Computed values

Compound & Symmetry & System & Theory & Result \\
\hline
K4HgP2 & R-3m & temperature: 300 & r²SCAN+rVV10 & lattice thermal conductivity in its best direction at 300 K by the Boltzmann equation in r2SCAN 1.49 W/(m K); lattice thermal conductivity in its worst direction at 300 K by the Boltzmann equation in r2SCAN 1.45 W/(m K); ratio of the best direction's lattice thermal conductivity to the worst's at 300 K by the Boltzmann equation in r2SCAN 1.02; mean lattice thermal conductivity with one isotope of each element at 300 K by the Boltzmann equation in r2SCAN 1.48 W/(m K); mean width of the phonons, as a share of their frequency, in r2SCAN with dispersion forces at 300 K 3.8 %; share of the lattice thermal conductivity that is tunnelling between modes in r2SCAN with dispersion forces at 300 K 7 % \\
Ra3SiO & Pnma & temperature: 300 & r²SCAN+rVV10 & lattice thermal conductivity in its best direction at 300 K by the Boltzmann equation in r2SCAN 1.17 W/(m K); mean lattice thermal conductivity with one isotope of each element at 300 K by the Boltzmann equation in r2SCAN 1.11 W/(m K); mean width of the phonons, as a share of their frequency, in r2SCAN with dispersion forces at 300 K 5.3 %; share of the lattice thermal conductivity that is tunnelling between modes in r2SCAN with dispersion forces at 300 K 20 %; share of the heat-carrying phonons' scattering that is by four-phonon collisions at 300 K by the Boltzmann equation in r2SCAN 11 %; free path beyond which half of the heat is carried at 300 K by the Boltzmann equation in r2SCAN 9.8 nm \\
Ge2ON2 & Pbcn & temperature: 300 & r²SCAN & lattice thermal conductivity in its best direction at 300 K by the Boltzmann equation in r2SCAN 24.51 W/(m K); lattice thermal conductivity in r2SCAN at 300 K in the worst direction 15.01 W/(m K); ratio of the lattice thermal conductivity in r2SCAN at 300 K in the best direction to that in the worst 1.6; mean lattice thermal conductivity with one isotope of each element at 300 K by the Boltzmann equation in r2SCAN 21.37 W/(m K); mean width of the phonons, as a share of their frequency, in r2SCAN at 300 K 1.1 %; share of the lattice thermal conductivity that is tunnelling between modes at 300 K by the Boltzmann equation in r2SCAN 2 % \\
LiMgAlH6 & P321 & temperature: 300 & r²SCAN & lattice thermal conductivity in its best direction at 300 K by the Boltzmann equation in r2SCAN 11.61 W/(m K); mean lattice thermal conductivity with one isotope of each element at 300 K by the Boltzmann equation in r2SCAN 10.96 W/(m K); share of the heat-carrying phonons' scattering that is by four-phonon collisions at 300 K by the Boltzmann equation in r2SCAN 5 %; free path beyond which half of the heat is carried at 300 K by the Boltzmann equation in r2SCAN 54.8 nm; lattice thermal conductivity along a at 300 K by the Boltzmann equation in r2SCAN 10.07 W/(m K); lattice thermal conductivity along b at 300 K by the Boltzmann equation in r2SCAN 10.07 W/(m K) \\